r2SCAN predicts that Ag2Cd2I3Cl3 in Cm has a transverse sound velocity vt of the polycrystalline aggregate of 0.974 km/s and an elastic Debye temperature θD of 105.0 K.

rVV10 gives HfMoS₂Te₂ in P-6m2 (remark: without LO-TO splitting) a top zone-centre optical mode of 357 1/cm.